First-principles data

P diffusion along the Σ7(321)[1̄11] STGB in fcc Ir by DFT-r2SCAN (remark: this method missed its lab check) → P_Ir–V_Ir pair migration barrier along [1̄11] 1.30 eV, P_Ir–V_Ir pair migration barrier along [14̄5] 1.49 eV, P interstitial/interstitialcy migration energy, [1̄11] direction 1.63 eV, P interstitial/interstitialcy migration energy, [14̄5] direction 2.48 eV